First-principles data

According to hybrid DFT (HSE06), the (100) face of NaCoF3 (Pnma, orthorhombic) (8.4-Å-thick slab) (remark: not the ground state) has a maximum local spin moment of 2.740 μ_B.
According to DFT (PBEsol), the (11-20) face of InMnVF6 (P312, trigonal) (11.0-Å-thick slab) has a maximum local spin moment of 4.323 μ_B.
According to HISS, Cl at the O position (site 2 of 3) in La2WO6 (P2_1/c, monoclinic) (4.17% Cl-doped) (remark: doubtful: differences from other cells or methods may come from unequal k-meshes, smearings or other settings) has a maximum local spin moment of 0.478 μ_B.
According to DFT (PBEsol), La3MnGaS7 (P6_3, hexagonal) (remark: not the ground state) has a maximum local spin moment of 4.177 μ_B.
At the vdW-DF-C09 level, KMnCO3F (P-6c2, hexagonal) (remark: not the ground state) shows a maximum local spin moment of 4.560 μ_B.
At the DFT (r2SCAN) level, the (001) surface of MnGeO3 (C2/c) (7.7 Å film) (remark: not the ground state) shows a maximum local spin moment of 4.379 μ_B.
According to hybrid DFT (HSE06), the (110) face of Cs2LiFeCl6 (Fm-3m, cubic) (7.1-Å-thick slab) (remark: not the ground state) has a maximum local spin moment of 4.135 μ_B.
According to hybrid DFT (HSE06), the (110) face of Gd3CuO6 (P-1, triclinic) (5.9-Å-thick slab) has a maximum local spin moment of 6.914 μ_B.
At the DFT (r2SCAN) level, Hf at the Al position in monoclinic aluminum orthoniobate (C2/m, monoclinic) (25% Hf-doped) (remark: doubtful: the result may have an error that comes from the set-up or the analysis) shows a maximum local spin moment of 0.354 μ_B.
According to hybrid DFT (HSE06), BaSr2RuO5 (Imm2) has a maximum local spin moment of 0.272 μ_B.
At the DFT (PBEsol) level, the (100) surface of KH2NiPO5 (Pmn21) (11.0 Å film) shows a maximum local spin moment of 1.607 μ_B.
At the hybrid DFT (HSE06) level, the (100) face of Ca4FeO5 (I4/m, tetragonal) (3.7-Å-thick slab) shows a maximum local spin moment of 3.546 μ_B.
According to r2SCAN+rVV10, wurtz-kesterite Li2CoSnS4 has a maximum local spin moment of 2.409 μ_B.
At the r2SCAN+rVV10 level, the (101) face of iron diindium tetraselenide (I-42m, tetragonal) (5.1-Å-thick slab) shows a maximum local spin moment of 3.416 μ_B.
According to WC, Mg6VZnO8 (P4/mmm, tetragonal) has a maximum local spin moment of 2.600 μ_B.
According to DFT (r2SCAN), CaLaFeSnO6 (Pc, monoclinic) (remark: not the ground state) has a maximum local spin moment of 4.061 μ_B.
At the hybrid DFT (HSE06) level, Ru at the Ta position (site 1 of 2) in beta-bismuth orthotantalate (1/4 substitution) (remark: doubtful: differences from other cells or methods may come from unequal k-meshes, smearings or other settings) shows a maximum local spin moment of 1.686 μ_B.
According to TASK, antifluorite Li6CoO4 has a maximum local spin moment of 2.605 μ_B.
At the DFT (r2SCAN) level, Nb substituting for Si in akimotoite (MgSiO3) (R-3) (1 in 8) (remark: doubtful) shows a maximum local spin moment of 0.531 μ_B.
According to HSEsol, a (001) slab of RaCrS2 (≈9-Å-thick layer with the outermost S substituted by Te, indices in the ordered crystal's lattice basis) has a maximum local spin moment of 3.505 μ_B.
According to DFT (r2SCAN), Mo at the Ti position in perovskite YTiO3 (1/8 substitution) (remark: doubtful: differences from other cells or methods may come from unequal k-meshes, smearings or other settings) has a maximum local spin moment of 1.807 μ_B.
According to DFT (r2SCAN), the (110) surface of Cs2AgFeCl6 (Fm-3m) (7.1 Å film) (remark: not the ground state) has a maximum local spin moment of 3.979 μ_B.
At the DFT (r2SCAN) level, EuHgGeSe4 (Ama2, orthorhombic) shows a maximum local spin moment of 6.898 μ_B.
According to DFT (PBEsol), the (311) surface of NpO2 (Fm-3m) (8.0 Å film) has a maximum local spin moment of 2.732 μ_B.
According to optPBE-vdW, In15NiSe16 (P3m1, trigonal) has a maximum local spin moment of 0.680 μ_B.
According to HISS, K2MnI5 (I4mm) has a maximum local spin moment of 4.420 μ_B.
According to r2SCAN+rVV10, a neutral Rb-site vacancy in Rb2OsF6 (P-3m1, trigonal) (simulation box of 27 atoms) (remark: doubtful: the cell's symmetry or starting geometry may have kept it from a lower structure) has a maximum local spin moment of 1.335 μ_B.
At the mBEEF level, In at the Se position (site 1 of 2) in selenium disulphide (P1, triclinic) (1/12 substitution) shows a maximum local spin moment of 0.178 μ_B.
According to DFT (PBEsol), a neutral Li interstitial in CsAgPbF6 (P312) (27-atom cell) has a maximum local spin moment of 0.165 μ_B.
At the EV93 level, Zr at the Ba position (4-fold site) in palmierite-type Ba3Nb2O8 (1/6 substitution) shows a maximum local spin moment of 0.824 μ_B.
At the hybrid DFT (HSE06) level, Ce2O2S (P-3m1, trigonal) shows a maximum local spin moment of 0.893 μ_B.
At the DFT (PBEsol) level, Li3VOF5 (P1, triclinic) shows a maximum local spin moment of 0.758 μ_B.